DFT results

formula, space group, system, method, remark, result
NbMoSe4, P-6m2, "arsenic replacing selenium (next to 3 Nb), 1 out of 16", GFN1-xTB (tight binding), -, density of states within about 0.4 eV of the Fermi level 0.643 states/eV per atom
Ti6Pt7Al16, Fm-3m, "tin replacing aluminum (12-fold site), 1 out of 16", PBE, -, density of states within about 0.4 eV of the Fermi level 0.385 states/eV per atom
NbWSe4, P-6m2, "neutral missing selenium atom (next to 3 W), supercell of 24 atoms", rVV10, doubtful, density of states within about 0.4 eV of the Fermi level 0.488 states/eV per atom
Ta3NbV2AsP5, Cm, -, PBE, -, density of states within about 0.4 eV of the Fermi level 0.309 states/eV per atom
CdFeO2, R-3m, -, PW91, -, density of states within about 0.4 eV of the Fermi level 0.609 states/eV per atom; spin polarisation near the Fermi level -93.84 %; largest spin moment on one atom 3.592 μB
Pd2Au3Cu2Si3, P2/m, -, RPBE, -, density of states within about 0.4 eV of the Fermi level 0.349 states/eV per atom
SnGeS2TeSe, -, two-dimensional structure, revPBE+D3, -, density of states within about 0.4 eV of the Fermi level 0.291 states/eV per atom
GeBiTe2, R-3m, "neutral missing bismuth atom, supercell of 28 atoms", PBEsol, doubtful, density of states within about 0.4 eV of the Fermi level 0.374 states/eV per atom
Na2Ti2Sb2O, I4/mmm, -, PBEsol, -, density of states within about 0.4 eV of the Fermi level 0.488 states/eV per atom
RuPt, P4/mmm, "palladium replacing platinum, -1.6% equibiaxial strain parallel to (001), Pd doping level 6.25%", LDA, -, density of states within about 0.4 eV of the Fermi level 1.297 states/eV per atom
CuBrI, P-4m2, "sulfur replacing bromine, 1 out of 8", PBE, -, density of states within about 0.4 eV of the Fermi level 0.962 states/eV per atom
ZrMo2N3, Cmc21, -, PBEsol, -, density of states within about 0.4 eV of the Fermi level 0.303 states/eV per atom